Calculated properties

amorphous SiO2 with 4.1 OH per nm², RuO4 adsorbed on a full inhibitor layer of CF3COOH (bound by CF3COOH + OH* → C2O2F3* + H2O; 3.4 per nm²), 1.45 nm² cell by transition-state theory on r2SCAN+rVV10 (remark: not checked against measurements; one patch of a glass that a learned potential made; the slab has a lower form; with estimated vibrations) => Arrhenius activation energy of molecular desorption (250 °C) 0.35 eV, log10 of the prefactor of molecular desorption in s⁻¹ (250 °C) 15.4, log10 of the rate constant of molecular desorption in s⁻¹ (150 °C) 11.2, log10 of the rate constant of molecular desorption in s⁻¹ (250 °C) 12.0, log10 of the rate constant of molecular desorption in s⁻¹ (350 °C) 12.5